Formula; System; Theory; Remark; Result
PtF6 + In(CH3)3 → Pt(CH3)F5 + In(CH3)2F TS (ligand exchange, gas phase); triplet path, step 2 of 2; ωB97X-D3(BJ); -; "magnitude of ν_imag 197 cm-1; internuclear distance R(F–In) of the additional bond between the two reactant fragments 2.11 Å; Mayer bond order of the extra fluorine–indium bond connecting the two reactant fragments 0.45; sum of Hirshfeld charges on the atoms of the first reactant -0.81 e; integrated spin density on the atoms of reactant 1 0.21"
RhHCl2 + SiH4 → RhH2Cl + SiH3Cl TS (ligand exchange, gas phase); singlet path; ωB97X-D3(BJ); -; "magnitude of ν_imag 221 cm-1; internuclear distance R(Rh–Si) of the additional bond between the two reactant fragments 2.39 Å; Mayer bond order of the extra rhodium–silicon bond connecting the two reactant fragments 0.71; sum of Hirshfeld charges on the atoms of the first reactant -0.11 e"
In(CH3)3 + H2O2 → In(CH3)2(OOH) + CH4 TS (protolysis, gas phase); singlet path; ωB97X-D3(BJ); -; "magnitude of ν_imag 1222 cm-1; sum of Hirshfeld charges on the atoms of the first reactant 0.13 e"
TiCl3I + HI → TiCl2I2 + HCl TS (protolysis, gas phase); singlet path; ωB97X-D3(BJ); -; "magnitude of ν_imag 584 cm-1; sum of Hirshfeld charges on the atoms of the first reactant -0.05 e"
the transition state of the gas-phase ligand exchange Ir(acac)(cod) + Al(CH3)3 → Ir(CH3)(cod) + Al(acac)(CH3)2; "singlet path, step 2 of 2; acac: acetylacetonate, cod: 1,5-cyclooctadiene"; ωB97X-D3(BJ); -; "magnitude of ν_imag 78 cm-1; internuclear distance R(Ir–Al) of the additional bond between the two reactant fragments 2.60 Å; Mayer bond order of the extra iridium–aluminum bond connecting the two reactant fragments 0.38; sum of Hirshfeld charges on the atoms of the first reactant 0.18 e"
transition state of the gas-phase protolysis Ir(hfac)(CO)2 + N2H4 → Ir(NH2NH)(CO)2 + Hhfac; "singlet path, step 2 of 2; Hhfac: hexafluoroacetylacetone (enol), hfac: hexafluoroacetylacetonate"; ωB97X-D3(BJ); -; "magnitude of ν_imag 580 cm-1; sum of Hirshfeld charges on the atoms of the first reactant -0.33 e"
the transition state of the gas-phase protolysis MoO2F2 + (CH3)3CNH2 → MoO2((CH3)3CNH)F + HF; singlet path; ωB97X-D3(BJ); -; "magnitude of ν_imag 243 cm-1; sum of Hirshfeld charges on the atoms of the first reactant -0.17 e"
transition state of the gas-phase addition MoO2(acac)2 + HI → MoO(acac)2(OH)I; "singlet path; acac: acetylacetonate"; ωB97X-D3(BJ); -; "magnitude of ν_imag 142 cm-1; sum of Hirshfeld charges on the atoms of the first reactant 0.36 e"
transition state of the gas-phase abstraction Cu(dmap)2 + OH → Cu(CH3N(CH3)CHCH(CH3)O)(dmap) + H2O; "singlet path; dmap: 1-dimethylamino-2-propoxide"; ωB97X-D3(BJ); spin-contaminated; "magnitude of ν_imag 1083 cm-1; sum of Hirshfeld charges on the atoms of the first reactant 0.15 e; absolute net spin density on the first-reactant fragment 0.61"
transition state of the gas-phase reaction Hf(CH3)2Cp2 + SiCl(OSiH3)3 → Hf(CH3)2CpCl + Si(OSiH3)3(cyclo[CHCHCHCHCH]); "singlet path, step 2 of 2; second reactant: a molecular model of a chloride; surface modeled: silica"; ωB97X-D3(BJ); -; "magnitude of ν_imag 72 cm-1; internuclear distance R(H–Cl) of the additional bond between the two reactant fragments 1.88 Å; Mayer bond order of the extra hydrogen–chlorine bond connecting the two reactant fragments 0.29; sum of Hirshfeld charges on the atoms of the first reactant 0.27 e"
transition state of the gas-phase oxidative addition Ru(acac)2(CO) + CH3CH2I → Ru(C2H5)(acac)2I(CO); "singlet path; acac: acetylacetonate"; ωB97X-D3(BJ); -; "magnitude of ν_imag 259 cm-1; sum of Hirshfeld charges on the atoms of the first reactant 0.04 e"
the transition state of the gas-phase reaction Hf(CH3O)(MeCp)2(CH3) + cyclo[NHSiH2NHSiH2] → Hf(NHSiH2NHSiH2(cyclo[C(CH3)CHCHCHCH]))(CH3O)(MeCp)(CH3); "singlet path; second reactant: a molecular model of a silazane ring of two Si; surface modeled: silicon nitride"; ωB97X-D3(BJ); another of the model's groups binds in the highest saddle, which may lie too low; "magnitude of ν_imag 82 cm-1; internuclear distance R(Hf–Si) of the additional bond between the two reactant fragments 2.98 Å; Mayer bond order of the extra hafnium–silicon bond connecting the two reactant fragments 0.20; internuclear distance R(Hf–H) of the additional bond between the two reactant fragments 2.20 Å; Mayer bond order of the extra hafnium–hydrogen bond connecting the two reactant fragments 0.21; internuclear distance R(C–Si) of the additional bond between the two reactant fragments 2.57 Å"
the fourth transition state in the aqueous cleavage of the Si-N bond of Si(NH2)2F-NHSiH3 (a cluster model of silicon nitride) by HF2⁻ with NH4⁺; "3 further explicit waters, etchant at 1 mol/L, its parts already together, associative path; at this point: H transfer"; B3LYP-D4/C-PCM; -; magnitude of the imaginary frequency ν‡ 540 cm-1
RhF6 + TiCl4 → RhClF5 + TiCl3F TS (ligand exchange, gas phase); quartet path; ωB97X-D3(BJ); -; "magnitude of ν_imag 64 cm-1; internuclear distance R(F–Ti) of the additional bond between the two reactant fragments 2.34 Å; Mayer bond order of the extra fluorine–titanium bond connecting the two reactant fragments 0.18; sum of Hirshfeld charges on the atoms of the first reactant -0.08 e; integrated spin density on the atoms of reactant 1 2.00"
the transition state of the gas-phase abstraction Ir(acac)(CO)2 + O → Ir(CH3C(O)CHC(CH2)O)(CO)2 + OH; "triplet path, step 2 of 2; acac: acetylacetonate"; ωB97X-D3(BJ); -; "magnitude of ν_imag 1638 cm-1; sum of Hirshfeld charges on the atoms of the first reactant 0.12 e; integrated spin density on the atoms of reactant 1 0.52"
transition state of the gas-phase abstraction Ru(CH2CHCH2)2(cod) + H → Ru(cyclo[CH2CH2CHCHCH2CHCHCH])(CH2CHCH2)2 + H2; "doublet path; cod: 1,5-cyclooctadiene"; ωB97X-D3(BJ); -; "magnitude of ν_imag 1330 cm-1; sum of Hirshfeld charges on the atoms of the first reactant 0.05 e; integrated spin density on the atoms of reactant 1 0.52"
IrF6 + Ga(CH3)3 → Ir(CH3)F5 + Ga(CH3)2F TS (ligand exchange, gas phase); quartet path, step 2 of 2; ωB97X-D3(BJ); -; "magnitude of ν_imag 210 cm-1; internuclear distance R(F–Ga) of the additional bond between the two reactant fragments 2.04 Å; Mayer bond order of the extra fluorine–gallium bond connecting the two reactant fragments 0.32; sum of Hirshfeld charges on the atoms of the first reactant -0.37 e; integrated spin density on the atoms of reactant 1 2.32"
transition state of the gas-phase protolysis MoCp2Cl2 + HCOOH → Mo(HCOO)CpCl2 + CpH; triplet path; ωB97X-D3(BJ); -; "magnitude of ν_imag 1414 cm-1; sum of Hirshfeld charges on the atoms of the first reactant 0.04 e; integrated spin density on the atoms of reactant 1 1.92"
transition state of the gas-phase addition MoO2Br2 + SiH3N(CH3)2 → MoO(N(CH3)2)(SiH3O)Br2; singlet path; ωB97X-D3(BJ); -; "magnitude of ν_imag 182 cm-1; sum of Hirshfeld charges on the atoms of the first reactant -0.02 e"
TaI5 + HBr → TaBrI4 + HI TS (protolysis, gas phase); singlet path; ωB97X-D3(BJ); -; "magnitude of ν_imag 529 cm-1; sum of Hirshfeld charges on the atoms of the first reactant 0.02 e"
the transition state of the gas-phase protolysis Pt(CH3)2(cod) + PH3 → Pt(CH3)(PH2)(cod) + CH4; "singlet path, step 1 of 2; cod: 1,5-cyclooctadiene"; ωB97X-D3(BJ); -; "magnitude of ν_imag 228 cm-1; internuclear distance R(Pt–H) of the additional bond between the two reactant fragments 1.68 Å; Mayer bond order of the extra platinum–hydrogen bond connecting the two reactant fragments 0.45; sum of Hirshfeld charges on the atoms of the first reactant 0.07 e"
the transition state of the gas-phase ligand exchange Co(acac)2 + SiH2I2 → Co(acac)I + SiH2IOC(CH3)(CHC(CH3)(O)); "quartet path, step 1 of 2; acac: acetylacetonate"; ωB97X-D3(BJ); -; "magnitude of ν_imag 47 cm-1; sum of Hirshfeld charges on the atoms of the first reactant 0.01 e; integrated spin density on the atoms of reactant 1 2.95"